Computed values

When Co on Si's site in 4H-SiC (space group P63mc) (4H polytype, charge -1, spin 2, on the hexagonal site of Si, about Cs symmetry, nucleus: Si with 4 C at 1.84 to 1.90 Å, 3.08 Å from the atom with the most spin) is calculated with r2SCAN on HSE06 geometries (remark: the ground state is unsure), the integrated spin magnetization in the atom's Voronoi volume is 0.018 electrons.
We ran hybrid DFT (HSE06) on interstitial O in m-ZrO<sub>2</sub> (charge -1, spin 1/2, about C1 symmetry, nucleus: Zr with 7 O at 2.06 to 2.29 Å, 3.19 Å from the atom with the most spin) (remark: this charge is never the stable one) and found that its integrated spin magnetization in the atom's Voronoi volume is -0.007 electrons, its site-projected net spin of s character (PAW sphere) is -0.001 electrons and its d-orbital spin population in the atom's PAW sphere is -0.005 electrons.
We ran r2SCAN on HSE06 geometries on a Zr interstitial defect in diamond cubic Si (charge +2, spin 1, about C3v symmetry, nucleus: Zr with 10 Si at 2.52 to 2.85 Å, part of the defect and with the most spin) and found that its integrated spin magnetization in the atom's Voronoi volume is 0.616 electrons.
We ran hybrid DFT (HSE06) on a complex of a Hf substitutional on Si and a vacant O site in α-quartz SiO<sub>2</sub> (charge -1, spin 1/2, about C1 symmetry, nucleus: Si with 4 O at 1.58 to 1.63 Å, 3.23 Å from the atom with the most spin) (remark: a lower, rearranged state exists) and found that its integrated spin magnetization in the atom's Voronoi volume is 0.009 electrons, its site-projected net spin of s character (PAW sphere) is 0.001 electrons, its integrated p spin density inside the atomic PAW sphere is 0.002 electrons and its d-orbital spin population in the atom's PAW sphere is 0.001 electrons.
We ran r2SCAN on HSE06 geometries on a vacant O site in zircon-type ZrSiO<sub>4</sub> (charge -1, spin 1/2, about Cs symmetry, nucleus: Zr with 7 O at 2.11 to 2.29 Å, 3.56 Å from the atom with the most spin) and found that its integrated spin magnetization in the atom's Voronoi volume is 0.043 electrons.
We ran DD-PBE0 on HSE06 geometries on Al on Si's site next to interstitial H in Si2N2O (space group Cmc21) (charge +1, spin 1/2, about C1 symmetry, nucleus: Si with 1 O at 1.60 Å and 3 N at 1.70 to 1.77 Å, 1.77 Å from the atom with the most spin) and found that its integrated spin magnetization in the atom's Voronoi volume is -0.006 electrons.
When a Ga-on-As antisite defect in zinc-blende GaAs (charge -1, spin 1/2, about C3v symmetry, nucleus: As with 4 Ga at 2.45 Å, 7.96 Å from the atom with the most spin, mean of 3 alike) is calculated with PBEsol on HSE06 geometries, the integrated spin magnetization in the atom's Voronoi volume is 0.010 electrons.
When a complex of an O substitutional on N and a P substitutional on Si in β-Si<sub>3</sub>N<sub>4</sub> (charge +1, spin 1/2, on the N site with 3 Si at a mean 1.73 Å, about Cs symmetry, nucleus: P with 3 N at 1.65 to 1.66 Å, part of the defect and with the most spin) is calculated with r2SCAN on HSE06 geometries (remark: this charge is never the stable one), the integrated spin magnetization in the atom's Voronoi volume is 0.526 electrons.
When a complex of a Si substitutional on Ga and interstitial O in monoclinic Ga<sub>2</sub>O<sub>3</sub> (charge 0, spin 1/2, on the Ga site with 4 O at a mean 1.84 Å, about C1 symmetry, nucleus: O with 1 Si at 1.76 Å, 2 Ga at 1.92 to 2.02 Å and 1 O at 2.01 Å, 2.01 Å from the atom with the most spin) is calculated with r2SCAN on HSE06 geometries (remark: this charge is never the stable one), the integrated spin magnetization in the atom's Voronoi volume is 0.254 electrons.
When a complex of a H interstitial defect and interstitial O in HfO<sub>2</sub> (space group No. 29) (charge 0, spin 1/2, about C1 symmetry, nucleus: Hf with 7 O at 2.02 to 2.24 Å, 2.08 Å from the atom with the most spin) is calculated with DD-PBE0 on HSE06 geometries (remark: this charge is never the stable one; the electron may be partly the host's own), the integrated spin magnetization in the atom's Voronoi volume is -0.013 electrons.
When a complex of an Al substitutional on Ga and a Zn-on-Ga antisite defect in InGaZnO<sub>4</sub> (space group No. 10) (Ga and Zn ordered in rows, charge 0, spin 1/2, about Cs symmetry, nucleus: In with 6 O at 2.15 to 2.23 Å, 4.42 Å from the atom with the most spin, mean of 2 alike) is calculated with DD-PBE0 on HSE06 geometries, the integrated spin magnetization in the atom's Voronoi volume is 0.000 electrons.
We ran r2SCAN on HSE06 geometries on a complex of a H interstitial defect and interstitial O in ordered Hf<sub>0.5</sub>Zr<sub>0.5</sub>O<sub>2</sub> (space group No. 7) (polar orthorhombic phase, Hf and Zr in alternate (001) planes, charge 0, spin 1/2, about C1 symmetry, nucleus: Hf with 7 O at 2.02 to 2.25 Å, 2.08 Å from the atom with the most spin) (remark: this charge is never the stable one) and found that its integrated spin magnetization in the atom's Voronoi volume is -0.013 electrons.